Simulation summary

Q: What does DFT-r2SCAN give for Ti₃Fe₄Ge₂Si₂ (Immm)?
A: The V_zz(Si) is 2.46 ×10²¹ V/m² and the EFG asymmetry (Si) is 0.65.

Task: estimate the DFT-r2SCAN result for Li₃AsSe₄ (Pmn2₁).
Answer: V_zz(As) 0.55 ×10²¹ V/m², EFG asymmetry (As) 0.98, As quadrupolar coupling constant C_Q (absolute value) 4.11 MHz and highest pure quadrupole resonance frequency of arsenic 2.36 MHz